Simulation summary

compound; case; functional; remark; initial-state Zn 1s binding-energy shift (relative to its element's mean in the defect-free film) [eV]; initial-state Zn 1s binding-energy shift (relative to the same atom without the defect) [eV]
low-density amorphous InGaZnO4 (5.53 g/cm³); "Zn atom (bonded to 4 O; to 5 O without the defect; 3.78 Å from the defect) at an O vacancy (charge +2; the missing O was bonded to 2 In and 1 Ga; nearest metals In at 2.4 Å, In at 2.5 Å, Ga at 2.9 Å, Ga at 3.0 Å and Zn at 3.1 Å)"; r2SCAN meta-GGA; "not checked against measurements; a learned potential made the glass; without the cell's charged background, about 0.2 eV higher per unit of positive charge; with the core hole its sign may differ"; 0.27; 0.33